Formula; System; Functional; Result
gaseous AsBr2; name: arsenic dibromide; ωB97X-D3(BJ); "r(As-Br) (center to ligand) 2.301 angstrom; angle between two As–Br bonds 100 degrees"
gaseous AsBr; name: arsenic monobromide; ωB97X-D3(BJ); interatomic distance d(As-Br) 2.284 angstrom